DFT results

* La2MgAl7(112) surface (P-4m2): DFT (r2SCAN) surface energy per unit area 0.82 J m-2
* double perovskite bismuth nickel manganese oxide (P21/c): r²SCAN+U density ρ 8.99 g/cm3, decomposition energy ΔE_d (compound minus competing phases) 19 meV/atom
* In3GeO6 (R-3): DFT (r2SCAN) total magnetic moment per atom 0.00 Bohr magnetons per atom
* Na2AuBi (Cmcm): DFT (r2SCAN) formation energy from the elements -0.45 eV/atom
* copper germanium telluride (Cu2GeTe3) (Imm2): DFT (r2SCAN) formation energy from the elements -0.11 eV/atom [expt.: Cu2GeTe3 (phase not stated): formation enthalpy -92 kJ/mol (298 K, EMF)]
* Nb2PtAl3 (P63/mmc), (11-20) surface: DFT (r2SCAN) surface energy per unit area 2.25 J m-2
* Ta2ZnGa5 (P-4m2), (112) surface: DFT (r2SCAN) surface energy per unit area 1.62 J m-2
* Ti2Cu (I4/mmm): DFT (r2SCAN) bulk modulus B 134 GPa
* TbFeSi2 (Cmcm): DFT (r2SCAN) bulk modulus B 118 GPa
* AgZn2BO4 (I-42m): DFT (r2SCAN) density ρ 6.25 g/cm3, decomposition energy ΔE_d (compound minus competing phases) 45 meV/atom, atomization energy per atom 4.52 eV/atom
* HfNi4As2(111) surface (P42/mnm), spin polarization neglected: DFT (r2SCAN) surface energy per unit area 1.58 J m-2
* Ti16PtSi31 (C2): DFT (r2SCAN) bulk modulus B 149 GPa
* YAg2Zn3(30-31) surface (P6/mmm): DFT (r2SCAN) (remark: perhaps lowered by a distortion) surface energy per unit area 1.17 J m-2
* Y16MnW7O48 (P1): DFT (r2SCAN) G 65 GPa, Young's modulus E 169 GPa
* TiGe8As7Te20 (P1): r²SCAN+rVV10 density ρ 6.21 g/cm3, decomposition energy ΔE_d (compound minus competing phases) 42 meV/atom, atomization energy per atom 3.09 eV/atom
* CdAl4P4Se (R3m): DFT (r2SCAN) volume 21.8 Å3/atom
* CaLaGaMoO6 (Pc): r²SCAN+U bulk modulus B 184 GPa
* ordered In0.75Al0.25N (Cm), point defect B_i: DFT (r2SCAN) (remark: may include the filling of a band) binding energy of an extra boron atom to the host lattice -1.96 eV
* Zr15VO32(03-2) surface (P1): DFT (r2SCAN) (remark: may be polar) surface energy per unit area 1.19 J m-2
* CuNi2Te4 (Fd-3m), neutral Te vacancy: DFT (r2SCAN) vacancy-induced change in total magnetic moment 0.00 Bohr magnetons
* Zr4InC3 (P63/mmc): DFT (r2SCAN) density ρ 6.79 g/cm3, decomposition energy ΔE_d (compound minus competing phases) 0 meV/atom, atomization energy per atom 6.94 eV/atom, electronic DOS g(E_F) 0.21 per eV per atom
* VCd8GaSn4Ge2P16 (I-4), no spin: r²SCANh volume 23.8 Å3/atom
* Er2InTe (Cmcm): DFT (r2SCAN) (remark: 4f levels left out) calculated band gap 0.00 eV
* Ti4C3N (Pm-3m): OFR2 volume 9.9 Å3/atom
* Tb3Se2(01-12) surface (R-3m): r²SCAN+rVV10 WF 2.92 eV
* AgNi(CN)4 (Cmcm): r²SCAN+rVV10 volume 15.8 Å3/atom
* Rh2NbAl(110) surface (Fm-3m), slab: large: DFT (r2SCAN) oxygen adsorption energy calculated with the r²SCAN functional -1.63 eV, r2SCAN E_ad(CO) -1.99 eV, r2SCAN adsorption energy of O relative to that of CO 0.36 eV
* Hg2O(NO3) (P21/c): DFT (r2SCAN) r2SCAN electronic dielectric constant 4.29
* stannite CuZn2InS4, point defect Li_In: the study of a defect (r²SCAN, along one configuration coordinate) full width at half-maximum (FWHM) of the defect-related PL band at 300 K 0.19 eV
* ZrTa2C3 (C2/m): DFT (r2SCAN) G 217 GPa, Young's modulus E 526 GPa
* Y6UO12 (R-3): DFT (r2SCAN) effective static dielectric constant seen by a point charge 15.1
* AgMnVO4 (Pnma), (010) surface, on: anion: r²SCAN+U adsorption energy of atomic hydrogen on a surface anion -0.28 eV